{"formula": "C18H12F4", "sg": "P-1, no. 2", "case": "+1% [010] uniaxial strain", "xc": "HSE06+D3", "first-shell C bond distance (max.) [Å]": 1.449, "strain averaged over the two transverse directions [%]": -0.349}
{"formula": "C2N2Te3", "sg": "Pnma, no. 62", "xc": "r²SCAN+rVV10", "first-shell C bond distance (max.) [Å]": 1.164}
{"formula": "Br3CF3Ge", "sg": "C2/m, no. 12", "case": "at p = 3 GPa", "xc": "HSE06+D3", "first-shell C bond distance (max.) [Å]": 1.349, "relative volume change [%]": -21.73}
{"formula": "C18H12Br4", "sg": "P-1, no. 2", "case": "at p = 6 GPa", "xc": "r²SCAN+D3(BJ)", "first-shell C bond distance (max.) [Å]": 1.428, "relative volume change [%]": -22.37}
{"formula": "C6H12", "sg": "P2_1/c, no. 14", "case": "at p = 3 GPa", "xc": "HSE06+D3", "first-shell C bond distance (max.) [Å]": 1.094, "relative volume change [%]": -16.28}
{"formula": "C24H12B2N4S4", "sg": "P-1, no. 2", "case": "at p = 1.5 GPa", "xc": "r²SCAN+D3(BJ)", "first-shell C bond distance (max.) [Å]": 1.431, "relative volume change [%]": -9.270}
{"formula": "C8H20AsLiO4", "sg": "C2/c, no. 15", "case": "at p = 12 GPa", "xc": "r²SCAN+D3(BJ)", "first-shell C bond distance (max.) [Å]": 1.095, "relative volume change [%]": -30.81}
{"formula": "C4H9NO2Se", "sg": "P-1, no. 2", "case": "at p = 6 GPa", "xc": "r²SCAN+D3(BJ)", "first-shell C bond distance (max.) [Å]": 1.256, "relative volume change [%]": -17.09}
{"formula": "disilver carbonate (Ag2CO3)", "sg": "P2_1/m, no. 11", "case": "+0.75% [100] uniaxial strain", "xc": "DFT-r2SCAN", "first-shell C bond distance (max.) [Å]": 1.301, "strain averaged over the two transverse directions [%]": -0.184}
{"formula": "C28H14O6", "sg": "P2_1/c, no. 14", "case": "at p = 4 GPa", "xc": "r²SCAN+D3(BJ)", "first-shell C bond distance (max.) [Å]": 1.457, "relative volume change [%]": -14.85}